DFT results

Task: estimate the B3LYP-D4/C-PCM result for the fourth transition state in the aqueous cleavage of the Si-Si bond of Si(SiH3)(OH)2-SiH3 (a cluster model of silicon) by water (helped by ethylenediamine) (3 further explicit waters, etchant at 1 mol/L, associative path; at this point: H transfer).
Answer: d(Si–Si) for the bond to the leaving group 3.997 angstrom and magnitude of the imaginary frequency ν‡ 1147 cm-1

Task: estimate the LAK on r2SCAN geometries result for an O atom (neighbours Ga at 1.82 Å (which has 3 O), Ga at 1.83 Å (4 O); 2.67 Å from the defect) at an O vacancy (charge +1; the missing O was bonded to 2 Ga and 1 Zn; nearest metals Ga at 1.6 Å, Ga at 1.9 Å, Zn at 2.1 Å, Zn at 3.8 Å and Ga at 3.8 Å) in amorphous InGaZnO_x (In/Ga/Zn molar ratio 1/3/2) (remark: a learned potential made the glass; this form is never the stable one in HSE06).
Answer: s contribution to the local spin moment in the PAW sphere 0.006 electrons and p-orbital spin population in the atom's PAW sphere 0.078 electrons

Q: What does HSE06 on r2SCAN geometries give for a Zn atom (bonded to 4 O at 1.89 to 2.02 Å) in amorphous InGaZnO4 (cooled at 3 K/ps) (defect-free, quenched sample 1) (remark: such values missed their lab check; a learned potential made the glass)?
A: The zinc-67 quadrupolar coupling C_Q is -12.6 MHz.

Task: estimate the RPBE result for NO on bare NiSi(010), Miller indices referred to the Pnma cell with b as the short axis (associative (non-dissociative) adsorption at 0.89 nm⁻²) (remark: not checked against measurements; the thin slab distorts; the surface is metastable, as it has a lower form; at best metastable, as a reacted form is lower in r2SCAN+rVV10).
Answer: adsorbate binding energy Eb (more negative = stronger binding) -1.62 eV

Q: What does r2SCAN give for an O vacancy in amorphous Ga2O3 (mean over O sites bonded to 4 Ga) (remark: a learned potential made the glass; not checked against measurements)?
A: The ΔE_site relative to the average oxygen site (charge +2) is -0.35 eV.

Q: What does RPBE//r2SCAN+rVV10 give for the reaction Al* + 3 F* + HBr(g) → Al vacancy + AlF2Br(g) + HF(g) at a top Al atom (originally bonded to 5 F) on 5-coordinate surface site on α-AlF₃(011̄2) (periodic surface cell, 1.92 nm² in area) (remark: r2SCAN+rVV10 missed its lab check on which materials etch)?
A: The overall reaction energy per atom removed is 3.43 eV.

Q: What does rev-vdW-DF2 give for an ordered monolayer of the thiol C8H18S (R-SH → RS* + ½ H2, R = octyl) on clean cobalt (0001) surface (molecules packed at 3.81 per nm², 1 to a cell)?
A: The tail gauche bond count is 0 per cell, the average number of bonds formed with the substrate is 3 per molecule and the average S–Co bond length (molecule–surface) is 2.22 angstrom.

Q: What does rev-vdW-DF2 on r2SCAN+rVV10 geometries give for the reaction Si-O + HCl → Si-Cl + H-O of one molecule with one Si-O bond in methylated silica glass (SiCOH) with equal numbers of methyl groups and Si atoms (simulation cell Si₂₂C₂₂O₃₃H₆₆) (at one 1.64 Å bond picked for a low transition state, with the attacked Si bonded to O at 1.61, O at 1.64, O at 1.64 and C at 1.84 Å, and the leaving O to 2 Si at an angle of 127° to the bond) (remark: not checked against measurements; the glass is a bond-switching model)?
A: The pre-reactive complex energy relative to the separated reactants (free molecule and empty glass) is -0.49 eV.

Task: estimate the LC-ωPBE-D3(BJ)/SMD//B3LYP-D4 result for the aqueous-phase reaction between H₂O₂ and Si(SiH₃)₃(SiH₂OH) forming H₂O and Si(SiH₃)₃(OSiH₂OH) (undissociated species, c = 1 mol/L, pure H2O as implicit solvent only) (remark: checked against only a few measurements).
Answer: ΔrG(25 °C) -486.9 kJ mol⁻¹

Task: estimate the a collision-limit estimate on ωB97M(2)//PBE0-D3(BJ) with Lindemann falloff result for the gas-phase reaction CH3CHCCCH2 → CH2CHCCCH2 + H (remark: not checked against measurements).
Answer: upper-limit log10 k (k in s⁻¹) at 300 °C with 100 Pa of N₂ as bath gas -12.9

Q: What does scalar-relativistic r2SCAN give for a neutral Mg atom interacting with a neutral Sb atom in vacuum (putative electronic ground state)?
A: The energy of the HOMO with the atoms 0.6 Å apart is -2.75 eV, the energy of the HOMO with the atoms 0.7 Å apart is -4.84 eV, the energy of the HOMO with the atoms 0.8 Å apart is -6.28 eV, the energy of the HOMO with the atoms 0.9 Å apart is -6.24 eV, the energy of the HOMO with the atoms 1 Å apart is -6.29 eV and the energy of the HOMO with the atoms 1.1 Å apart is -6.04 eV.

Q: What does r2SCAN+rVV10 give for a top Si atom (originally bonded to 4 O) carrying 2 OCH3 (the surface has 2 H on its O atoms) on a-SiO₂, 1.4 free OH per square nanometre (periodic surface cell, 1.45 nm² in area) (remark: another bridge of the slab opens too; one patch of a glass that a learned potential made; the site is in a strained three-membered ring; the surface is metastable, as it has a lower form)?
A: The atomic charge of Si from Bader analysis is 3.34 e, the total Bader charge on the ligands is -1.62 e, the outward relaxation of the Si atom is 0.68 angstrom, the minimum bond length of the Si atom to the surface is 1.63 angstrom and the number of unbroken bonds between the Si atom and the surface is 2.

Task: estimate the PBEsol result for the Σ13 (001) twist grain boundary in fcc Al (remark: not checked against measurements).
Answer: work of separation (W_sep) 1.79 J/m^2

Q: What does HSE06 ΔSCF on r2SCAN+rVV10 geometries give for a C atom (in C4F5; bonded to 2 F and C; 3.4 Å above the adsorbate-free surface's top heavy atom) of reacted hexafluorobutadiene (split into C4F5 (on Si) and F (on Si)) on silicon (100) surface in the 2×1 reconstruction with one hydrogen atom bonded to each dimer atom (areal coverage of 0.85 per square nanometer) (remark: its lab check passed, but had no case like this; other products may be lower; less sure, as electrons probably drifted into a level that the hole pulls down)?
A: The C 1s core ionization energy (relative to the vacuum level of the surface with no adsorbate, calibrated using one experimental peak) is 293.90 eV.

Q: What does harmonic transition-state theory on RPBE//rev-vdW-DF2 give for the reaction BH2N(CH3)2* → BHN(CH3)2* + H* on Mo(111)?
A: The log10(k1/s⁻¹), forward step, T = 200 °C is 13.0, the log10(k1/s⁻¹), forward step, T = 300 °C is 13.1, the log10(k1/s⁻¹), forward step, T = 400 °C is 13.1, the lg(k_rev/s⁻¹) at 300 °C, site-normalised, unit coverages is 9.2 and the reactive sticking coefficient at 300 °C (log10) is 0.0.

Task: estimate the r2SCAN result for an interstitial Na atom in fluorinated silicate glass (SiOF) containing 7% F (+1 charge state, average over supercells) (remark: not checked against measurements; the glass is a bond-switching model).
Answer: migration barrier over 10 Å from the lowest-energy site 0.47 eV

Q: What does PBE0-D3(BJ) on r2SCAN+rVV10 geometries give for the reaction Si-Si + HF → Si-F + H-Si of one molecule with one Si-Si bond in Si-rich a-SiN:H with 13 at.% H (Si₅₂N₅₆H₁₆ model) (at a single typical bond 2.41 Å long, where the attacked atom has 1 Si–H, 2 Si–N and 1 Si–Si bonds and the leaving atom has 3 Si–N and 1 Si–Si, its back-bonds at 107°, 110° and 111° to the reacting bond) (remark: not checked against measurements; the glass is a bond-switching model)?
A: The pre-reactive complex energy relative to the separated reactants (free molecule and empty glass) is 0.00 eV.

Task: estimate the r2SCAN+rVV10 result for tetrakis(dimethylamido)molybdenum adsorbed on amorphous Al₂O₃ with 7.2 OH/nm² (1.11 nm² of surface per supercell) (remark: a lower, reacted state exists; a structure isn't fully relaxed; one patch of a glass that a learned potential made; the slab has a lower form).
Answer: change in the cell's dipole moment on adsorption (positive if its positive end points outward) 0.63 e Å, ΔZPE for adsorption 0.18 eV and entropy of adsorption in the harmonic approximation at 250 °C and 1 bar -267 J/(mol K)

Task: estimate the r2SCAN+rVV10 on rescaled rev-vdW-DF2 geometries result for a single As_Si defect 1.4 Å beneath the Si-terminated NiSi₂(111) surface (remark: the same calculation in rev-vdW-DF2 missed its lab check on pure metals).
Answer: formation energy of substitutional As at the Si site relative to AsH₃(g) − 3/2 H₂(g) and Si(s) 0.58 eV and segregation energy E_seg with respect to the same type of site at a depth of 4.6 Å (negative if this site is favoured) 0.15 eV

Task: estimate the HSE06 + transition-state theory with a kT/h prefactor result for an O vacancy near the interface of amorphous Al2O3 on amorphous InGa3Zn2O8 (1.3 Å into the amorphous Al2O3 from interface 2, total charge +1, reaction: H in the O vacancy → the vacancy + H on a nearby anion) (remark: one path at one site in one model; not checked against measurements).
Answer: common logarithm of the forward rate coefficient in s⁻¹, with zero-point correction, at 125 °C -9.3, common logarithm of the forward rate coefficient in s⁻¹, with zero-point correction, at 400 °C 0.0, decadic logarithm of the ZPVE-corrected rate constant of the reverse reaction in s⁻¹ at 125 °C 3.5 and decadic logarithm of the ZPVE-corrected rate constant of the reverse reaction in s⁻¹ at 400 °C 7.6

Task: estimate the HSE06 on r2SCAN+rVV10 geometries result for ZrO₂ in the monoclinic P21/c structure, Si content 6.25% of cation sites, uncompensated oxygen-vacancy content 3.12% of oxygen sites (fully relaxed, single Zr₃₀Si₂O₆₂ SQS) (remark: not checked against measurements).
Answer: highest occupied level relative to that of the polar Pca2_1 phase, aligned at the anions 0.00 eV and CBM relative to the polar Pca21 phase's CBM, anion-aligned -0.25 eV

Q: What does r2SCAN+rVV10 give for adsorbed BCl₂ on bare Cu(111) (associative (non-dissociative) adsorption at 1.14 nm⁻²) (remark: a lower site may have been missed)?
A: The adsorbate net charge from Bader analysis is -0.28 e, the Δφ upon adsorption is 0.03 eV and the absolute value of the Hirshfeld magnetic moment on the adsorbate is 0.00 Bohr magnetons.

Task: estimate the RPBE on rescaled r2SCAN geometries result for N trapped at a vacancy of Ta in TaC (Fm-3m) (remark: not checked against measurements).
Answer: log10 of the vacancy-to-host-atom ratio at which half of the nitrogen is trapped at 100 °C -40.2, log10 of the vacancy-to-host-atom ratio at which half of the nitrogen is trapped at 400 °C -22.9 and log10 of the vacancy-to-host-atom ratio at which half of the nitrogen is trapped at 800 °C -14.8

Task: estimate the B3LYP-D4/C-PCM result for the second transition state of F⁻ attack on the SnO₂ model cluster Sn(OH)₃-OSn(OH)₃ in aqueous solution (Sn–O cleavage pathway) (3 further explicit waters, etchant at 1 mol/L, a path on which the metal first binds the new group; at this point: Sn-O breaks).
Answer: Sn(central)–O(leaving) bond length 2.887 angstrom and magnitude of the imaginary frequency ν‡ 106 cm-1

Task: estimate the r2SCAN+rVV10 with HSE06 band edges result for substitutional I on the Se site (I_Se) in 2H-WSe₂ (P6₃/mmc) (remark: a further charge may be stable; this method missed its lab check).
Answer: highest stable charge state 1 e and lower limit of the stable charge states 0.00 e

Q: What does a mean-field microkinetic model on optB88-vdW//rev-vdW-DF2 (worse than guessing on published processes) give for Rh growth on Rh(111) by thermal ALD, half-cycle A: Rh(CH₂CHCH₂)₃, half-cycle B: HCOOH (doses: 10 Pa for 2 s then 100 Pa for 10 s, with 5 s purges) (remark: this model missed its lab check; the model has no sink for the precursor's carbon, so any that stays limits growth; self-limited growth, with solid C favoured)?
A: The net Rh deposition per ALD cycle at 300 °C is 0.24 atoms/nm².

Task: estimate the B2GP-PLYP-D3(BJ)//ωB97X-D3(BJ) result for the gas-phase dissociation InBr3(OMe2) → InBr3 + Me2O (remark: not checked against measurements).
Answer: D_0 1.00 eV

Q: What does ωB97M-V//ωB97X-D3(BJ) give for the gas-phase dissociation Mo(NtBu)Cl⁺ → MoCl⁺ + NtBu (remark: not checked against measurements)?
A: The 0 K dissociation energy is 5.15 eV.

Q: What does rev-vdW-DF2 give for the reaction SiClF3* → SiClF2* + F* on Si-terminated tetragonal WSi2(112)?
A: The breaking F-Si bond distance at the TS is 1.77 angstrom, the imaginary frequency of the transition state (magnitude, rigid slab) is 38 cm-1, the q_Bader(ads) at the TS is -0.51 e and the ZPE(TS) − ZPE(reactant state) is -0.04 eV.

Q: What does r2SCAN+rVV10//rev-vdW-DF2 give for the reaction cyclo[CH2CH2CH2CH2CH2CH2]* → cyclo[CH2CH2CH2CH2CH2CH]* + H* on Mo/N-terminated β-Mo2N(001) (remark: not checked against measurements)?
A: The reaction energy with each species adsorbed separately is -0.17 eV.

Q: What does harmonic transition-state theory on rev-vdW-DF2 give for the reaction Ir(acac)(CO)2* → Ir(CH3C(O)CHC(CH2)O)(CO)2* + H* on Al/Ir-terminated IrAl(110) (acac: acetylacetonate) (remark: this method missed its lab check on barriers)?
A: The log10(k1/s⁻¹), forward step, T = 200 °C is 5.4, the log10(k1/s⁻¹), forward step, T = 300 °C is 6.5, the log10(k1/s⁻¹), forward step, T = 400 °C is 7.2, the lg(k_rev/s⁻¹) at 300 °C, site-normalised, unit coverages is 1.4 and the reactive sticking coefficient at 300 °C (log10) is 0.0.

Task: estimate the PBEsol result for the antipolar Pbca phase of ZrO₂ with 6.25% of the cations replaced by Al, another 6.25% by Sc and 3.12% of the O atoms removed for charge compensation (fully relaxed, single Zr₂₈Al₂Sc₂O₆₂ SQS) (remark: not checked against measurements).
Answer: pseudocubic short-axis length 5.024 angstrom, second-longest pseudocubic lattice parameter 5.055 angstrom and max(apc, bpc, cpc) 5.192 angstrom